compound & space group & functional & result \\
\hline
Ba2Sr2Ca3 & P-1 & r²SCAN & elastic constant (C11) 28.0 GPa; elastic constant (C12) 5.3 GPa; elastic constant (C13) 1.8 GPa; elastic constant (C22) 24.2 GPa; elastic constant (C23) 7.7 GPa; elastic constant (C33) 28.5 GPa \\
tetragonal Ca1 Cu9 Sn4 & I4/mcm & r²SCAN & field gradient Vzz (Ca) -0.49 ×10²¹ V/m²; field gradient's asymmetry (Ca) 0.00; quadrupole coupling size (Ca) 0.486 MHz; highest NQR line (Ca) 0.104 MHz; field gradient Vzz (Sn) 10.6 ×10²¹ V/m²; field gradient's asymmetry (Sn) 0.93 \\
orthorhombic Al1 Ba2 In1 Te5 & Cmc2$_1$ & r²SCAN+rVV10 & bulk over shear modulus 1.99; longitudinal sound speed 3.15 km/s; transverse sound speed 1.73 km/s; mean sound speed 1.93 km/s; Debye temperature 175 K; minimum lattice thermal conductivity 0.34 W/(m K) \\
rhombohedral O12 Ta1 Y6 & R-3 & r²SCAN & shear modulus 78.7 GPa; Young's modulus 203 GPa; Poisson ratio 0.29; density 5.85 g/cm³; hydrostatic bulk modulus 163 GPa; universal anisotropy index 0.06 \\
cubic Ir1 Mg1 Rh1 Sc1 & F-43m & r²SCAN & nearest neighbours (Mg–Rh) 2.73 Å; nearest neighbours (Sc–Ir) 2.73 Å; nearest neighbours (Sc–Rh) 2.73 Å \\
monoclinic Ga1 Li1 O6 Si2 & C2/c & r²SCAN & electron density of states mass 0.46 m_e; effective density of conduction states at 300 K 7.8e+18 per cm³; distance to the next conduction band 2.55 eV; hole mass 4.3 m_e; hole density of states mass 6.9 m_e; effective density of valence states at 300 K 4.6e+20 per cm³ \\
monoclinic C$_4$H$_4$Li$_2$O$_6$ & P2$_1$/c & r²SCAN+rVV10 shifted to the HSE06 gap & onset of direct absorption at 1 per μm 5.98 eV; calculated onset above band gap 0.27 eV; onset of direct absorption at 10 per μm 7.16 eV; direct absorption at 589 nm 0.00 per μm; efficiency of an ideal solar cell 0.5 μm thick by direct absorption 0.0 % \\
Ba6Bi2PN & P21/c & r²SCAN+rVV10 & elastic constant (C44) 18.1 GPa; elastic constant (C55) 16.3 GPa; elastic constant (C66) 17.4 GPa; elastic constant (C15) 1.3 GPa; elastic constant (C25) 1.2 GPa; elastic constant (C35) -3.1 GPa \\
La2IrGe3 & P6/mmm & r²SCAN & wavelength (dip in reflectance) 420 nm; reflectance (dip in reflectance) 41 % \\
LiNiPaS3 & P21/m & r²SCAN + spin-orbit coupling & valence spin splitting 0.00 meV; valence spin splitting coefficient α 0.00 eV Å; conduction spin splitting 0.00 meV; conduction spin splitting coefficient α 0.00 eV Å \\
tetragonal Ga5 Sc4 Ti1 & P4/mmm & r²SCAN & mean Bader charge (Sc) 1.37 e; mean Bader charge (Ti) 0.99 e; mean Bader charge (Ga) -1.29 e \\
monoclinic B4 Ga8 O18 & Cm & r²SCAN & electrons per atom (filled shells, Ga 4s) 0.5; band centre from the valence band top (filled shells, Ga 4s) -6.76 eV; electrons per atom (filled shells, Ga 4p) 0.7; band centre from the valence band top (filled shells, Ga 4p) -4.58 eV; electrons per atom (filled shells, B 2p) 1.0; band centre from the valence band top (filled shells, B 2p) -5.13 eV \\
tetragonal Nb1 Pd2 Zn3 & P4/mmm & r²SCAN & width of hyperbolic range 0.00 eV; mean interband ε2 from 800 to 2500 nm 40 \\
Rb2BaSnTe4 & I-42m & r²SCAN+rVV10 & electrons per atom (filled shells, Sn 5p) 2.3; electrons per atom (filled shells, Te 5s) 1.8; band centre from the valence band top (filled shells, Te 5s) -9.91 eV; electrons per atom (filled shells, Te 5p) 4.9; band centre from the valence band top (filled shells, Te 5p) -1.19 eV \\
orthorhombic Ba2 Ge1 Se5 Sn1 & Cmc2$_1$ & r²SCAN+rVV10 & nearest neighbours (Ge–Se) 2.37 Å; nearest neighbours (Sn–Se) 2.67 Å; nearest neighbours (Ba–Se) 3.23 Å \\
monoclinic C6 Cl2 N2 S2 Se2 & P2$_1$/c & r²SCAN+rVV10 & gap slope with pressure -60.5 meV/GPa; calculated gap slope with log volume 1.12 eV; calculated least direct gap slope with log volume 1.60 eV; hydrostatic bulk modulus 18.6 GPa \\